Computed values

compound & space group & method & result \\
\hline
In3AsS3 & Cm, No. 8 & r²SCAN+rVV10 & rms displacement at 298 K (S, a) 0.132 Å; rms displacement at 298 K (S, b) 0.161 Å; rms displacement at 298 K (S, c) 0.136 Å \\
Cu3POSe3 & Cm, No. 8 & r2SCAN meta-GGA & rms displacement at 298 K (O, a) 0.109 Å; rms displacement at 298 K (O, b) 0.112 Å; rms displacement at 298 K (O, c) 0.090 Å; rms displacement at 298 K (Se, a) 0.108 Å; rms displacement at 298 K (Se, b) 0.105 Å; rms displacement at 298 K (Se, c) 0.103 Å \\
FeIn2TeSe3 & P1, No. 1 & r²SCAN+rVV10 & rms displacement at 298 K (Fe, a) 0.123 Å; rms displacement at 298 K (Fe, b) 0.120 Å; rms displacement at 298 K (Fe, c) 0.125 Å; rms displacement at 298 K (In, a) 0.128 Å; rms displacement at 298 K (In, b) 0.124 Å; rms displacement at 298 K (In, c) 0.123 Å \\
In3AsP2 & Cc, No. 9 & r²SCAN+rVV10 & rms displacement at 298 K (In, a) 0.104 Å; rms displacement at 298 K (In, b) 0.104 Å; rms displacement at 298 K (In, c) 0.104 Å; rms displacement at 298 K (As, a) 0.098 Å; rms displacement at 298 K (As, b) 0.097 Å; rms displacement at 298 K (As, c) 0.099 Å \\
Ca3Fe2N4 & Imm2, No. 44 & r2SCAN meta-GGA & rms displacement at 298 K (N, a) 0.125 Å; rms displacement at 298 K (N, b) 0.083 Å; rms displacement at 298 K (N, c) 0.103 Å \\
8H-SiC & - & r2SCAN meta-GGA & rms displacement at 298 K (Si, c) 0.049 Å \\
Cu2CdSiSe2S2 & C2, No. 5 & r2SCAN meta-GGA & rms displacement at 298 K (S, a) 0.092 Å; rms displacement at 298 K (S, b) 0.098 Å; rms displacement at 298 K (S, c) 0.098 Å \\
BaAg2TiO4 & I222, No. 23 & r2SCAN meta-GGA & rms displacement at 298 K (Ag, a) 0.107 Å; rms displacement at 298 K (Ag, b) 0.108 Å; rms displacement at 298 K (Ag, c) 0.167 Å; rms displacement at 298 K (Ba, a) 0.129 Å; rms displacement at 298 K (Ba, b) 0.110 Å; rms displacement at 298 K (Ba, c) 0.091 Å \\
ZnMnSeS & R3m & r2SCAN meta-GGA & rms displacement at 298 K (Zn, c) 0.122 Å; rms displacement at 298 K (Zn, perpendicular to c) 0.116 Å; rms displacement at 298 K (Mn, c) 0.118 Å; rms displacement at 298 K (Mn, perpendicular to c) 0.118 Å; rms displacement at 298 K (Se, c) 0.107 Å; rms displacement at 298 K (Se, perpendicular to c) 0.103 Å \\
Ag2HgSiSe2S2 & C2, No. 5 & r2SCAN meta-GGA & rms displacement at 298 K (S, a) 0.136 Å; rms displacement at 298 K (S, b) 0.135 Å; rms displacement at 298 K (S, c) 0.135 Å \\
Mg4Te3Se & R3m, No. 160 & r²SCAN+rVV10 & rms displacement at 298 K (Mg, c) 0.142 Å; rms displacement at 298 K (Mg, perpendicular to c) 0.141 Å; rms displacement at 298 K (Te, c) 0.133 Å; rms displacement at 298 K (Te, perpendicular to c) 0.134 Å; rms displacement at 298 K (Se, c) 0.126 Å; rms displacement at 298 K (Se, perpendicular to c) 0.121 Å \\
SrPtRuO6 & P312, No. 149 & r2SCAN meta-GGA & rms displacement at 298 K (Sr, c) 0.082 Å; rms displacement at 298 K (Sr, perpendicular to c) 0.098 Å; rms displacement at 298 K (Pt, c) 0.081 Å; rms displacement at 298 K (Pt, perpendicular to c) 0.066 Å; rms displacement at 298 K (Ru, c) 0.085 Å; rms displacement at 298 K (Ru, perpendicular to c) 0.069 Å \\